amorphous Ga-Zn oxide (Ga:Zn = 2:1), O atom (neighbours Ga at 1.99 Å (which has 5 O), Zn at 1.99 Å (4 O), Ga at 2.02 Å (5 O), Zn at 2.13 Å (4 O)), defect-free, quenched sample 4, 1 eV broadening, energy scale calibrated to ZnO's measured peak by r2SCAN with a full core hole (remark: not checked against measurements; a learned potential made the glass) → peak cross-section of the O K-edge absorption (1st of 2 peaks) 1.56 Mb, peak cross-section of the O K-edge absorption (2nd of 2 peaks) 0.60 Mb